amorphous InGaZnO4 (cooled at 270 K/ps), In atom (bonded to 4 O; to 5 O without the defect; 2.36 Å from the defect) at an O vacancy holding one H (charge -1; as H on metal; the missing O was bonded to 2 In and 2 Ga; nearest metals Ga at 2.1 Å, In at 2.4 Å, Ga at 2.4 Å, In at 2.8 Å and In at 3.2 Å) by r2SCAN (remark: such values missed their lab check, which had only other elements; a learned potential made the glass; it may ionize in a larger cell; metals trap two of the electrons, and in HSE06 such forms are almost never as stable as charge +1; includes a lasting rearrangement of the glass) → ¹¹⁵In quadrupolar coupling constant C_Q 334 MHz, η (EFG) 0.63